* Cu7Ga in Fm-3m: GGA-PBEsol Voigt–Reuss–Hill shear modulus 61.77 GPa, isotropic Young's modulus in the Voigt–Reuss–Hill (VRH) scheme 164.2 GPa, C11 204.0 GPa, C12 138.5 GPa, C44 94.28 GPa, VRH Poisson's ratio 0.329
* TaIrCoAl in R3m: GGA-PBEsol Voigt–Reuss–Hill shear modulus 68.32 GPa, isotropic Young's modulus in the Voigt–Reuss–Hill (VRH) scheme 187.1 GPa, C11 367.7 GPa, C12 187.7 GPa, C13 156.6 GPa, C33 405.6 GPa
* AgCu2Ga in P4/mmm: MACE-MPA-0 (machine-learned potential) Voigt–Reuss–Hill shear modulus 24.31 GPa, isotropic Young's modulus in the Voigt–Reuss–Hill (VRH) scheme 67.96 GPa, C11 150.6 GPa, C12 70.96 GPa, C13 110.4 GPa, C33 117.5 GPa
* BaPtSe in P6₃/mmc: PET-OMAD-S (machine-learned potential) Voigt–Reuss–Hill shear modulus 29.78 GPa, isotropic Young's modulus in the Voigt–Reuss–Hill (VRH) scheme 78.14 GPa, C11 131.9 GPa, C12 73.77 GPa, C13 40.39 GPa, C33 82.78 GPa
* RbLiZrF6 in P312: DFT-LDA Voigt–Reuss–Hill shear modulus 12.72 GPa, isotropic Young's modulus in the Voigt–Reuss–Hill (VRH) scheme 33.87 GPa, C11 56.82 GPa, C12 29.71 GPa, C13 23.97 GPa
* ScCu₂Ga₄ in R3̄m: SevenNet-0 (machine-learned potential) (remark: doubtful: it relaxed to a cell whose proportions differ from the given one's by over 8%) Voigt–Reuss–Hill shear modulus 10.00 GPa, isotropic Young's modulus in the Voigt–Reuss–Hill (VRH) scheme 28.81 GPa, C11 98.18 GPa, C12 71.74 GPa, C13 67.24 GPa, C33 113.6 GPa
* HfTiPd4Al2 in P-6m2: PET-OMat-S (machine-learned potential) Voigt–Reuss–Hill shear modulus 46.80 GPa, isotropic Young's modulus in the Voigt–Reuss–Hill (VRH) scheme 126.9 GPa, C11 224.7 GPa, C12 119.6 GPa, C13 95.97 GPa, C33 250.6 GPa
* ScNbAl4 in F-43m: HSE06 hybrid DFT Voigt–Reuss–Hill shear modulus 102.7 GPa, isotropic Young's modulus in the Voigt–Reuss–Hill (VRH) scheme 240.5 GPa, C11 267.1 GPa, C12 49.03 GPa, C44 98.72 GPa, VRH Poisson's ratio 0.171
* SrLuZn₂Si₂ in P3̄m1: MACE-MPA-0 (machine-learned potential) Voigt–Reuss–Hill shear modulus 44.19 GPa, isotropic Young's modulus in the Voigt–Reuss–Hill (VRH) scheme 108.1 GPa, C11 155.6 GPa, C12 36.07 GPa, C13 40.66 GPa, C33 73.41 GPa
* Ru₄NiPt₃P₄ in P4̄3m: HSE06 hybrid DFT Voigt–Reuss–Hill shear modulus 110.2 GPa, isotropic Young's modulus in the Voigt–Reuss–Hill (VRH) scheme 290.1 GPa, C11 559.1 GPa, C12 115.8 GPa, C44 66.17 GPa, VRH Poisson's ratio 0.317
* hcp elemental silver: PET-OMAD-S (machine-learned potential) Voigt–Reuss–Hill shear modulus 40.87 GPa, isotropic Young's modulus in the Voigt–Reuss–Hill (VRH) scheme 109.6 GPa, C11 173.9 GPa, C12 89.48 GPa, C13 80.69 GPa, C33 183.2 GPa [expt.: Ag (Fm-3m): shear modulus = 27 GPa, Young's modulus = 75 GPa (annealed)]
* Na₂Ba₂BiSb in P4̄m2: GGA-PBEsol Voigt–Reuss–Hill shear modulus 9.38 GPa, isotropic Young's modulus in the Voigt–Reuss–Hill (VRH) scheme 24.73 GPa, C11 34.57 GPa, C12 19.13 GPa, C13 14.26 GPa